According to PET-MAD-S 1.6 (machine-learned potential), MoNAs (Cmc21) has a compression modulus of 217 GPa.